DD-PBE0 on HSE06 geometries gives La on Hf's site in monoclinic HfO2 (P21/c) (charge +1, spin 1, about C1 symmetry, nucleus: O with 1 O at 2.10 Å and 4 Hf at 2.20 to 2.45 Å, 2.1 Å from the atom with the most spin) (remark: a lower, rearranged state exists) a ¹⁷O hyperfine coupling (A_xx + A_yy + A_zz)/3 of -35.7 MHz, an A_dip(¹⁷O) (A∥ = A_iso + 2A_dip) of -36.1 MHz, a ¹⁷O quadrupolar coupling constant C_Q of -7.05 MHz and a spin density integrated over the atom's Voronoi cell of 0.444 electrons.

r²SCAN+rVV10//rev-vdW-DF2 predicts that Al(N(CH3)2)F2 adsorbate on CoAl(110) with mixed Al/Co termination (remark: the same calculation in rev-vdW-DF2 missed its lab check on binding energies; the slab's lower magnetic state isn't used) has a Gibbs adsorption energy within the harmonic approximation at 200 °C and 10 Pa of -1.00 eV, a Gibbs adsorption energy within the harmonic approximation at 300 °C and 10 Pa of -0.71 eV and a Gibbs adsorption energy within the harmonic approximation at 400 °C and 10 Pa of -0.43 eV.